DFT results

formula & space group & method & remark & result \\
\hline
Ru$_{2}$AgP$_{3}$ & Pmn2$_{1}$, #31 & r²SCAN+rVV10 & the magnetic order is undecided & net moment 0.00 μB/atom \\
VCo8Al7 & Pm-3m & DFT-r2SCAN & - & energy of formation -0.50 eV/atom \\
Co$_{3}$Ge & Immm, #71 & DFT-r2SCAN & - & calculated band gap 0.00 eV \\
MgNb$_{4}$Fe$_{5}$Sb$_{5}$ & I$\bar{4}$, #82 & DFT-r2SCAN & - & density 7.94 g/cm³; energy above competing phases 113 meV/atom; cohesive energy 4.39 eV/atom; states at Fermi level 0.30 per eV per atom \\
Bi$_{2}$IrVTe$_{6}$ & R3, #146 & r²SCAN+rVV10 & - & density 7.80 g/cm³; energy above competing phases 146 meV/atom; cohesive energy 3.49 eV/atom; states at Fermi level 0.37 per eV per atom \\
Hf3TaFe8 & P3m1 & DFT-r2SCAN & - & shear modulus 96 GPa; Young's modulus 240 GPa \\
PtV2Te3 & P21/m & r²SCAN+rVV10 & - & density 8.40 g/cm³; energy above competing phases 176 meV/atom; cohesive energy 4.31 eV/atom; states at Fermi level 0.45 per eV per atom \\
Ga$_{2}$AlSbSe$_{3}$ & Cm, #8 & r²SCAN+rVV10 & - & density 4.88 g/cm³; energy above competing phases 96 meV/atom; cohesive energy 3.54 eV/atom \\